Computed values

Within a collision-limit estimate on PBE0-D3(BJ), the gas-phase reaction Si(OMe)3(SMe) → Si(OMe)3 + SMe (remark: not checked against measurements) is found to have a common logarithm of an upper bound on the high-pressure-limit rate constant in s⁻¹ at 200 °C of -22.6, a common logarithm of an upper bound on the high-pressure-limit rate constant in s⁻¹ at 300 °C of -15.4 and a common logarithm of an upper bound on the high-pressure-limit rate constant in s⁻¹ at 400 °C of -10.3.
Within a collision-limit estimate on ωB97M-V//PBE0-D3(BJ), the gas-phase reaction TeH(hmds) → TeH + hmds (hmds: bis(trimethylsilyl)amido) (remark: not checked against measurements; spin-orbit coupling is treated only roughly) is found to have a common logarithm of an upper bound on the high-pressure-limit rate constant in s⁻¹ at 200 °C of -6.2, a common logarithm of an upper bound on the high-pressure-limit rate constant in s⁻¹ at 300 °C of -1.9 and a common logarithm of an upper bound on the high-pressure-limit rate constant in s⁻¹ at 400 °C of 1.1.
the gas-phase reaction VCl → V + Cl was studied in a collision-limit estimate on ωB97M(2)//PBE0-D3(BJ) (remark: not checked against measurements; a ground state's spin is unsure), where its common logarithm of an upper bound on the high-pressure-limit rate constant in s⁻¹ at 200 °C equals -30.9, its common logarithm of an upper bound on the high-pressure-limit rate constant in s⁻¹ at 300 °C equals -22.9 and its common logarithm of an upper bound on the high-pressure-limit rate constant in s⁻¹ at 400 °C equals -17.3.
Within a collision-limit estimate on PBE0-D3(BJ), the gas-phase reaction PtCl2(cod) → PtCl(cod) + Cl (cod: 1,5-cyclooctadiene) (remark: not checked against measurements) is found to have a common logarithm of an upper bound on the high-pressure-limit rate constant in s⁻¹ at 200 °C of -21.4, a common logarithm of an upper bound on the high-pressure-limit rate constant in s⁻¹ at 300 °C of -14.5 and a common logarithm of an upper bound on the high-pressure-limit rate constant in s⁻¹ at 400 °C of -9.7.
the gas-phase reaction W(CO)4 → W(CO)3 + CO was studied in a collision-limit estimate on ωB97M(2)//PBE0-D3(BJ) (remark: not checked against measurements), where its common logarithm of an upper bound on the high-pressure-limit rate constant in s⁻¹ at 200 °C equals -2.7, its common logarithm of an upper bound on the high-pressure-limit rate constant in s⁻¹ at 300 °C equals 0.9 and its common logarithm of an upper bound on the high-pressure-limit rate constant in s⁻¹ at 400 °C equals 3.4.
the gas-phase reaction BaI2 → BaI + I was studied in a collision-limit estimate on CCSD(T)//PBE0-D3(BJ) (remark: not checked against measurements), where its common logarithm of an upper bound on the high-pressure-limit rate constant in s⁻¹ at 200 °C equals -23.8, its common logarithm of an upper bound on the high-pressure-limit rate constant in s⁻¹ at 300 °C equals -16.9 and its common logarithm of an upper bound on the high-pressure-limit rate constant in s⁻¹ at 400 °C equals -12.1.
Within a collision-limit estimate on ωB97M(2)//PBE0-D3(BJ), the gas-phase reaction HfCl(OMe)3 → Hf(OMe)3 + Cl (remark: not checked against measurements) is found to have a common logarithm of an upper bound on the high-pressure-limit rate constant in s⁻¹ at 200 °C of -38.2, a common logarithm of an upper bound on the high-pressure-limit rate constant in s⁻¹ at 300 °C of -28.2 and a common logarithm of an upper bound on the high-pressure-limit rate constant in s⁻¹ at 400 °C of -21.2.
the gas-phase reaction ScBr → Sc + Br was studied in a collision-limit estimate on ωB97M(2)//PBE0-D3(BJ) (remark: not checked against measurements; a ground state's spin is unsure), where its common logarithm of an upper bound on the high-pressure-limit rate constant in s⁻¹ at 200 °C equals -24.6, its common logarithm of an upper bound on the high-pressure-limit rate constant in s⁻¹ at 300 °C equals -17.7 and its common logarithm of an upper bound on the high-pressure-limit rate constant in s⁻¹ at 400 °C equals -12.8.
Within a collision-limit estimate on ωB97M(2)//PBE0-D3(BJ), the gas-phase reaction Zr(NMe2)3(SMe) → Zr(NMe2)3 + SMe (remark: not checked against measurements) is found to have a common logarithm of an upper bound on the high-pressure-limit rate constant in s⁻¹ at 200 °C of -23.0, a common logarithm of an upper bound on the high-pressure-limit rate constant in s⁻¹ at 300 °C of -15.7 and a common logarithm of an upper bound on the high-pressure-limit rate constant in s⁻¹ at 400 °C of -10.6.
the gas-phase reaction CdEt2 → CdEt + Et was studied in a collision-limit estimate on r2SCAN-D4//PBE0-D3(BJ) (remark: not checked against measurements), where its common logarithm of an upper bound on the high-pressure-limit rate constant in s⁻¹ at 200 °C equals -2.5, its common logarithm of an upper bound on the high-pressure-limit rate constant in s⁻¹ at 300 °C equals 1.3 and its common logarithm of an upper bound on the high-pressure-limit rate constant in s⁻¹ at 400 °C equals 4.0.
the gas-phase reaction GaF3(C2H4) → GaF3 + C2H4 was studied in a collision-limit estimate on ωB97M-V//PBE0-D3(BJ) (remark: not checked against measurements), where its common logarithm of an upper bound on the high-pressure-limit rate constant in s⁻¹ at 200 °C equals 9.0, its common logarithm of an upper bound on the high-pressure-limit rate constant in s⁻¹ at 300 °C equals 10.3 and its common logarithm of an upper bound on the high-pressure-limit rate constant in s⁻¹ at 400 °C equals 11.2.
the gas-phase reaction GeF4(OH2) → GeF4 + H2O was studied in a collision-limit estimate on ωB97M-V//PBE0-D3(BJ) (remark: not checked against measurements), where its common logarithm of an upper bound on the high-pressure-limit rate constant in s⁻¹ at 200 °C equals 12.7.
the gas-phase reaction SnCl3(NHtBu) → SnCl3 + NHtBu was studied in a collision-limit estimate on ωB97M-V//PBE0-D3(BJ) (remark: not checked against measurements), where its common logarithm of an upper bound on the high-pressure-limit rate constant in s⁻¹ at 200 °C equals -11.2, its common logarithm of an upper bound on the high-pressure-limit rate constant in s⁻¹ at 300 °C equals -5.7 and its common logarithm of an upper bound on the high-pressure-limit rate constant in s⁻¹ at 400 °C equals -1.9.
the gas-phase reaction Hf(CF3)(NMe2)3 → Hf(NMe2)3 + CF3 was studied in a collision-limit estimate on r2SCAN-D4//PBE0-D3(BJ) (remark: not checked against measurements), where its common logarithm of an upper bound on the high-pressure-limit rate constant in s⁻¹ at 200 °C equals -17.4, its common logarithm of an upper bound on the high-pressure-limit rate constant in s⁻¹ at 300 °C equals -11.0 and its common logarithm of an upper bound on the high-pressure-limit rate constant in s⁻¹ at 400 °C equals -6.5.
the gas-phase reaction Mg(CF3)2 → Mg(CF3) + CF3 was studied in a collision-limit estimate on r2SCAN-D4//PBE0-D3(BJ) (remark: not checked against measurements), where its common logarithm of an upper bound on the high-pressure-limit rate constant in s⁻¹ at 200 °C equals -7.6, its common logarithm of an upper bound on the high-pressure-limit rate constant in s⁻¹ at 300 °C equals -3.0 and its common logarithm of an upper bound on the high-pressure-limit rate constant in s⁻¹ at 400 °C equals 0.2.
the gas-phase reaction CuCp(thf) → CuCp + THF (thf: tetrahydrofuran) was studied in a collision-limit estimate on ωB97M(2)//PBE0-D3(BJ) (remark: not checked against measurements), where its common logarithm of an upper bound on the high-pressure-limit rate constant in s⁻¹ at 200 °C equals 5.1, its common logarithm of an upper bound on the high-pressure-limit rate constant in s⁻¹ at 300 °C equals 7.4 and its common logarithm of an upper bound on the high-pressure-limit rate constant in s⁻¹ at 400 °C equals 9.0.
Within a collision-limit estimate on ωB97M(2)//PBE0-D3(BJ), the gas-phase reaction AlEt → Al + Et (remark: not checked against measurements) is found to have a common logarithm of an upper bound on the high-pressure-limit rate constant in s⁻¹ at 200 °C of -13.7, a common logarithm of an upper bound on the high-pressure-limit rate constant in s⁻¹ at 300 °C of -8.3 and a common logarithm of an upper bound on the high-pressure-limit rate constant in s⁻¹ at 400 °C of -4.6.
the gas-phase reaction Ti(SiMe3)(NMe2)3 → Ti(NMe2)3 + SiMe3 was studied in a collision-limit estimate on CCSD(T)//PBE0-D3(BJ) (remark: not checked against measurements), where its common logarithm of an upper bound on the high-pressure-limit rate constant in s⁻¹ at 200 °C equals -7.6, its common logarithm of an upper bound on the high-pressure-limit rate constant in s⁻¹ at 300 °C equals -2.8 and its common logarithm of an upper bound on the high-pressure-limit rate constant in s⁻¹ at 400 °C equals 0.5.
the gas-phase reaction MoBr3 → MoBr2 + Br was studied in a collision-limit estimate on PBE0-D3(BJ) (remark: not checked against measurements), where its common logarithm of an upper bound on the high-pressure-limit rate constant in s⁻¹ at 200 °C equals -18.5, its common logarithm of an upper bound on the high-pressure-limit rate constant in s⁻¹ at 300 °C equals -12.3 and its common logarithm of an upper bound on the high-pressure-limit rate constant in s⁻¹ at 400 °C equals -7.9.
Within a collision-limit estimate on ωB97M-V//PBE0-D3(BJ), the gas-phase reaction [La(NMe2)3]2 → 2 La(NMe2)3 (remark: not checked against measurements) is found to have a common logarithm of an upper bound on the high-pressure-limit rate constant in s⁻¹ at 200 °C of -3.2, a common logarithm of an upper bound on the high-pressure-limit rate constant in s⁻¹ at 300 °C of 0.8 and a common logarithm of an upper bound on the high-pressure-limit rate constant in s⁻¹ at 400 °C of 3.6.
Within a collision-limit estimate on ωB97M-V//PBE0-D3(BJ), the gas-phase reaction [InMe2(vinyl)]2 → 2 InMe2(vinyl) (remark: not checked against measurements) is found to have a common logarithm of an upper bound on the high-pressure-limit rate constant in s⁻¹ at 200 °C of 10.3, a common logarithm of an upper bound on the high-pressure-limit rate constant in s⁻¹ at 300 °C of 11.9 and a common logarithm of an upper bound on the high-pressure-limit rate constant in s⁻¹ at 400 °C of 13.0.
Within a collision-limit estimate on CCSD(T)//PBE0-D3(BJ), the gas-phase reaction GaH2Cl → GaH2 + Cl (remark: not checked against measurements) is found to have a common logarithm of an upper bound on the high-pressure-limit rate constant in s⁻¹ at 200 °C of -32.5, a common logarithm of an upper bound on the high-pressure-limit rate constant in s⁻¹ at 300 °C of -24.0 and a common logarithm of an upper bound on the high-pressure-limit rate constant in s⁻¹ at 400 °C of -18.0.
Within a collision-limit estimate on PBE0-D3(BJ), the gas-phase reaction MoF5(NCO) → MoF5 + NCO (remark: not checked against measurements) is found to have a common logarithm of an upper bound on the high-pressure-limit rate constant in s⁻¹ at 200 °C of -6.7, a common logarithm of an upper bound on the high-pressure-limit rate constant in s⁻¹ at 300 °C of -2.1 and a common logarithm of an upper bound on the high-pressure-limit rate constant in s⁻¹ at 400 °C of 1.1.
Within a collision-limit estimate on ωB97M-V//PBE0-D3(BJ), the gas-phase reaction Ta(SiCl3)Cl4 → TaCl4 + SiCl3 (remark: not checked against measurements) is found to have a common logarithm of an upper bound on the high-pressure-limit rate constant in s⁻¹ at 200 °C of -0.7, a common logarithm of an upper bound on the high-pressure-limit rate constant in s⁻¹ at 300 °C of 2.9 and a common logarithm of an upper bound on the high-pressure-limit rate constant in s⁻¹ at 400 °C of 5.3.
the gas-phase reaction Hf(MeCp)F3 → Hf(MeCp)F2 + F was studied in a collision-limit estimate on PBE0-D3(BJ) (remark: not checked against measurements), where its common logarithm of an upper bound on the high-pressure-limit rate constant in s⁻¹ at 200 °C equals -52.6, its common logarithm of an upper bound on the high-pressure-limit rate constant in s⁻¹ at 300 °C equals -40.4 and its common logarithm of an upper bound on the high-pressure-limit rate constant in s⁻¹ at 400 °C equals -31.9.
the gas-phase reaction Cr(PF3)6 → Cr(PF3)5 + PF3 was studied in a collision-limit estimate on ωB97M(2)//PBE0-D3(BJ) (remark: not checked against measurements), where its common logarithm of an upper bound on the high-pressure-limit rate constant in s⁻¹ at 200 °C equals -3.3, its common logarithm of an upper bound on the high-pressure-limit rate constant in s⁻¹ at 300 °C equals 1.0 and its common logarithm of an upper bound on the high-pressure-limit rate constant in s⁻¹ at 400 °C equals 4.1.
Within a collision-limit estimate on CCSD(T)//PBE0-D3(BJ), the gas-phase reaction CuCl2 → CuCl + Cl (remark: not checked against measurements; a large T1 diagnostic; the program warned about an electronic state) is found to have a common logarithm of an upper bound on the high-pressure-limit rate constant in s⁻¹ at 200 °C of -9.6, a common logarithm of an upper bound on the high-pressure-limit rate constant in s⁻¹ at 300 °C of -5.1 and a common logarithm of an upper bound on the high-pressure-limit rate constant in s⁻¹ at 400 °C of -2.0.
Within a collision-limit estimate on r2SCAN-D4//PBE0-D3(BJ), the gas-phase reaction GeMe2(OH)2 → GeMe(OH)2 + Me (remark: not checked against measurements) is found to have a common logarithm of an upper bound on the high-pressure-limit rate constant in s⁻¹ at 200 °C of -15.0, a common logarithm of an upper bound on the high-pressure-limit rate constant in s⁻¹ at 300 °C of -9.1 and a common logarithm of an upper bound on the high-pressure-limit rate constant in s⁻¹ at 400 °C of -5.0.
Within a collision-limit estimate on ωB97M(2)//PBE0-D3(BJ), the gas-phase reaction AsCl2(OiPr) → AsCl2 + OiPr (remark: not checked against measurements) is found to have a common logarithm of an upper bound on the high-pressure-limit rate constant in s⁻¹ at 200 °C of -16.3, a common logarithm of an upper bound on the high-pressure-limit rate constant in s⁻¹ at 300 °C of -10.0 and a common logarithm of an upper bound on the high-pressure-limit rate constant in s⁻¹ at 400 °C of -5.6.
the gas-phase reaction Ga(hfac) → Ga + hfac (hfac: hexafluoroacetylacetonato) was studied in a collision-limit estimate on CCSD(T)//PBE0-D3(BJ) (remark: not checked against measurements), where its common logarithm of an upper bound on the high-pressure-limit rate constant in s⁻¹ at 200 °C equals -31.2, its common logarithm of an upper bound on the high-pressure-limit rate constant in s⁻¹ at 300 °C equals -22.7 and its common logarithm of an upper bound on the high-pressure-limit rate constant in s⁻¹ at 400 °C equals -16.7.
Within a collision-limit estimate on PBE0-D3(BJ), the gas-phase reaction Sc(dmae)3 → Sc(dmae)2 + dmae (dmae: 2-dimethylaminoethoxo) (remark: not checked against measurements; the functionals disagree widely) is found to have a common logarithm of an upper bound on the high-pressure-limit rate constant in s⁻¹ at 200 °C of -32.6, a common logarithm of an upper bound on the high-pressure-limit rate constant in s⁻¹ at 300 °C of -23.1 and a common logarithm of an upper bound on the high-pressure-limit rate constant in s⁻¹ at 400 °C of -16.5.
Within a collision-limit estimate on PBE0-D3(BJ), the gas-phase reaction [Sc(tBu)3]2 → 2 Sc(tBu)3 (remark: not checked against measurements; the functionals disagree widely; a species has a lower, rearranged form; at the collision or kT/h limit) is found to have a common logarithm of an upper bound on the high-pressure-limit rate constant in s⁻¹ at 400 °C of 13.1.